- W2TeO9 (space group #123): PBEsol electronic density of states near the Fermi level (within about 0.4 eV) 0.177 states/eV per atom
- TaMo2ReS8 (space group #10), pressurized to 3 GPa: r2SCAN+rVV10 electronic density of states near the Fermi level (within about 0.4 eV) 0.505 states/eV per atom
- delta-MoN (space group #186): WC electronic density of states near the Fermi level (within about 0.4 eV) 0.387 states/eV per atom
- GaAl5N4As2 (space group #156), (0001) in-plane biaxial strain of +3%: PBE electronic density of states near the Fermi level (within about 0.4 eV) 0.090 states/eV per atom, E_strained − E_unstrained 16.20 meV per atom, mean in-plane stress (negative in compression) 5.713 GPa
- WReS4 (space group P-3m1): optB86b-vdW (remark: doubtful) electronic density of states near the Fermi level (within about 0.4 eV) 0.466 states/eV per atom
- TaSi3C4 (space group #156), +1.6% [11-20] uniaxial strain, lateral dimensions fixed: PBE electronic density of states near the Fermi level (within about 0.4 eV) 0.149 states/eV per atom
- FeWN2 (space group P-6m2): LDA electronic density of states near the Fermi level (within about 0.4 eV) 0.568 states/eV per atom, maximum local spin moment 2.120 μB
- GaB5P3As3 (space group #156): r2SCAN electronic density of states near the Fermi level (within about 0.4 eV) 0.115 states/eV per atom
- CoNi4Si10 (space group #71): r2SCAN electronic density of states near the Fermi level (within about 0.4 eV) 0.182 states/eV per atom
- Hf3Ti2MoN6 (space group #6), (010) in-plane biaxial strain of -2.4%: r2SCAN electronic density of states near the Fermi level (within about 0.4 eV) 0.381 states/eV per atom, mean in-plane stress (negative in compression) -14.18 GPa
- orthorhombic Ba2LaCu3O7, +3% [001] uniaxial strain, lateral dimensions fixed: PBEsol (remark: doubtful) electronic density of states near the Fermi level (within about 0.4 eV) 0.342 states/eV per atom, uniaxial stress (tension positive) 4.705 GPa
- Fe2CoCu (space group #139): r2SCAN electronic density of states near the Fermi level (within about 0.4 eV) 0.570 states/eV per atom, spin polarization ratio near the Fermi energy -52.64 %, maximum local spin moment 2.895 μB
- PtPb3P2 (space group #1): PBEsol electronic density of states near the Fermi level (within about 0.4 eV) 0.357 states/eV per atom
- Cu2SiO4 (space group I41/amd): PBE electronic density of states near the Fermi level (within about 0.4 eV) 0.175 states/eV per atom, spin polarization ratio near the Fermi energy -7.44 %, maximum local spin moment 0.604 μB
- Ta6AlSiC4 (space group #187): PW91 electronic density of states near the Fermi level (within about 0.4 eV) 0.336 states/eV per atom
- HfTa4W2C7 (space group #160), (0001) in-plane biaxial strain of +1.5%: rev-vdW-DF2 electronic density of states near the Fermi level (within about 0.4 eV) 0.336 states/eV per atom